Simulation summary

1. Ca₄(CN₂)N₂ (Pnma), self-trapped electron: DFT-r2SCAN energy gain of the trapped state over the delocalized state 0.39 eV, energy level below the conduction band minimum 1.86 eV, distortion energy E_dist 1.47 eV, hopping barrier 0.31 eV
2. Sr₈PtSi₂O₁₄ (C2), self-trapped electron: DFT-r2SCAN energy gain of the trapped state over the delocalized state 1.55 eV, energy level below the conduction band minimum 2.90 eV, distortion energy E_dist 1.35 eV
3. Mg₂Al₂S₅ (P-3m1), self-trapped hole: r2SCAN+rVV10 energy gain of the trapped state over the delocalized state 0.12 eV, Et − Ev 0.56 eV, distortion energy E_dist 0.44 eV
4. BaTb2S4 (Pnma), self-trapped hole: r2SCAN+rVV10 (remark: no self-trapped carrier was found) energy gain of the trapped state over the delocalized state 0.00 eV